First-principles data

K2LiCrF6 [Fm-3m], titanium atom occupying a chromium lattice site, 1 out of 4 by DFT (PBEsol) => total spin moment per cell 9.999 μ_B, maximum site-projected spin moment 2.814 μ_B
double perovskite Cs2NaSbCl6 [Fm-3m], neutral Li interstitial, 30-atom cell by r2SCAN meta-GGA => total spin moment per cell 1 μ_B, maximum site-projected spin moment 0.353 μ_B
Ti2Ta2Co [I4/mmm], neutral Ti-on-Co antisite, 25-atom cell by DFT (PBEsol) => total spin moment per cell 0.000 μ_B, maximum site-projected spin moment 0.000 μ_B
1T-HfS2 [P-3m1], Ge substituting for S, 5.56% Ge by r2SCAN+D3(BJ) (remark: doubtful: the moment doesn't fit the electron count, so bands are partly filled on this k-mesh) => total spin moment per cell 1.482 μ_B, maximum site-projected spin moment 0.429 μ_B
MgVI4, neutral I vacancy (next to 1 Mg and 2 V) in a sheet, 36-atom cell by r2SCAN meta-GGA => total spin moment per cell 19 μ_B, maximum site-projected spin moment 3.002 μ_B
In2Al2AsSb3 [P-4m2], neutral antimony antisite on the indium site, 32-atom simulation cell by DFT-LDA (remark: doubtful) => total spin moment per cell 0.224 μ_B, maximum site-projected spin moment 0.019 μ_B
Ba2GeP2 [P21/c], boron atom occupying a germanium lattice site, 1 out of 8 by r2SCAN+D3(BJ)-ATM => total spin moment per cell 1 μ_B, maximum site-projected spin moment 0.086 μ_B
Cd6ZnS2Se5 [R3m], neutral cadmium monovacancy (site 1 of 6), 42-atom simulation cell by DFT-LDA (remark: doubtful) => total spin moment per cell 0.439 μ_B, maximum site-projected spin moment 0.085 μ_B
Ge3SiC4 [P-6m2], neutral Ge vacancy (site 1 of 2), 32-atom cell by optB88-vdW (remark: doubtful: the moment doesn't fit the electron count, so bands are partly filled on this k-mesh) => total spin moment per cell 1.88 μ_B, maximum site-projected spin moment 0.259 μ_B
KLaSiS4 [P21], strontium atom occupying a potassium lattice site, 1 out of 4 by r2SCAN meta-GGA (remark: doubtful) => total spin moment per cell 0.260 μ_B, maximum site-projected spin moment 0.026 μ_B
LaSb5O12 [R-3m], samarium atom occupying a lanthanum lattice site, 1 out of 4 by DFT (PBEsol) => total spin moment per cell 5 μ_B, maximum site-projected spin moment 5.077 μ_B
ZrGeSiN4 [I212121], Bi substituting for Ge, 1 in 4 by r2SCAN+D3(BJ) (remark: doubtful) => total spin moment per cell 0.497 μ_B, maximum site-projected spin moment 0.115 μ_B